Calculated properties

Ti5ZnN6 (space group C2/m, #12), (10-1) surface plane by r2SCAN → work function 2.83 eV
AlBeTa4 (space group P4/mcc, #124), (102) surface plane by r2SCAN → work function 4.29 eV
Zr2NiAl3 (space group R-3m), (21-31) surface, no spin by PBEsol → work function 3.88 eV
Pd4Te (space group Fdd2), (100) surface by r2SCAN → work function 4.76 eV
RhTiSi (space group Pnma, #62), (101) surface plane by r2SCAN → work function 4.07 eV
Th2CI3 (space group C2/m, #12), (40-3) surface plane by r2SCAN → work function 3.61 eV
Zr3CN2 (space group P-3m1, #164), (10-12) surface plane by r2SCAN → work function 2.48 eV
NiY5S4 (space group C2/m, #12), (31-2) surface plane, no spin by r2SCAN → work function 2.75 eV